compound & symmetry & system & functional & remark & result \\
\hline
am-InGaZnO₄ & - & O atom (bonded to 3 In and 1 Ga; 3.23 Å from the defect) at an O vacancy with one H 2.3 Å away (charge -1; as H on metal; the missing O was bonded to 3 In and 1 Ga; the metals nearest to the vacant site are In at 1.9 Å, In at 1.9 Å, Ga at 2.1 Å, In at 2.6 Å and Ga at 3.6 Å) & r2SCAN & such values missed their lab check; a learned potential made the glass; it may ionize in a larger cell; metals trap two of the electrons, and in HSE06 such forms are almost never as stable as charge +1 & C_Q(¹⁷O) 3.63 MHz; η (EFG) 0.54 \\
cubic Y2O3 & Ia-3 & Ca on Y's site next to N on O's site, charge +2, spin 1, on the Y site with 6 O at a mean 2.28 Å, about C1 symmetry, nucleus: Y with 6 O at 2.13 to 2.62 Å, 3.37 Å from the atom with the most spin & DD-PBE0 on HSE06 geometries & the isotropic part lacks core polarization & A_iso(⁸⁹Y) -2.60 MHz; axial component b of the ⁸⁹Y hyperfine tensor (where A∥ = a + 2b) -0.55 MHz \\
gas-phase ion-pair formation e⁻ + NbCl4(OtBu) → NbCl3(OtBu)⁺ + Cl⁻ + e⁻ & - & - & ωB97M-V//ωB97X-D3(BJ) & not checked against measurements & 0 K thermochemical limit for the reaction 6.38 eV \\
low quartz (silica) & - & F incorporated on the O sublattice neighboring C incorporated on the O sublattice (FO–CO), net spin moment: 0 μB for charge +1, 1 μB for charge 0 & HSE06 & such barriers missed their lab check, and real ones can be far lower & classical h⁺ capture barrier (CCD curve crossing, q_initial = 0) 0.05 eV; Marcus barrier for hole capture in charge state 0 0.02 eV \\
2H-MoTe₂:S (P63/mmc, [S] = 5.4×10²⁰ cm⁻³, 2.08% of Te sites) & - & layered bulk crystal, periodic neutral dopants, pristine r2SCAN+rVV10 cell, no SOC & HSE06 on r2SCAN+rVV10 geometries & not checked against measurements & number of free charge carriers in the host bands per impurity atom 0.00; calculated intrinsic band gap of the host material 1.180 eV; calculated occupied–unoccupied gap of the doped cell on the sampled k-grid 1.176 eV \\
hydroxylated m-ZrO₂(1̄11) with 4.5 bridging OH per nm² & - & reaction O-Zr(NEt2)3* + H2O → O-Zr(NEt2)2(OH)* + HNEt2 (co-reactant's ligand exchange; following O-H* + Zr(NEt2)4 → O-Zr(NEt2)3* + HNEt2; the grafted Zr is bonded to two O of the surface), computational cell spanning 1.33 nm^2 & transition-state theory on HSE06-D3(BJ)//r2SCAN+rVV10 & r2SCAN+rVV10 missed its lab check on barriers; the barrier may be largely the molecule's release from another site & base-10 logarithm of the forward reaction rate (s⁻¹ per vacant site) for the gaseous reactant at 1 Torr and 300 °C 0.7; base-10 logarithm of the forward reaction rate (s⁻¹ per vacant site) for the gaseous reactant at 1 Torr and 400 °C 0.9; log10(kf/s⁻¹) at 100 °C starting from the adsorbed pre-reaction complex -4.1; log10(kf/s⁻¹) at 200 °C starting from the adsorbed pre-reaction complex -0.5; log10(kf/s⁻¹) at 300 °C starting from the adsorbed pre-reaction complex 1.9; log10(kf/s⁻¹) at 400 °C starting from the adsorbed pre-reaction complex 3.5 \\
SiH3N(CH3)2 adsorbed on Si-terminated NbSi2(10-12) precovered with 16.3 F per nm² & - & 1.53 nm² cell & rev-vdW-DF2 & the surface itself rearranges; it may split as it lands; the layer has a lower arrangement that the search missed; may include a further rebuilding of the surface & adsorbate net charge from Bader charge analysis 0.31 e; work function change upon adsorption, ΔΦ -0.78 eV; highest-frequency harmonic mode of the adsorbate 3030 cm-1 \\
Ti at the Σ3 STGB (boundary plane (111), tilt axis [11̄0]) in bcc W & - & segregant areal density 1.44 nm^-2 & RPBE & the same calculation in r2SCAN missed its lab check; the solute's site lies off the boundary plane & solute segregation energy from its most stable site in bulk W to the most favourable segregation site (negative for exothermic segregation) 0.10 eV \\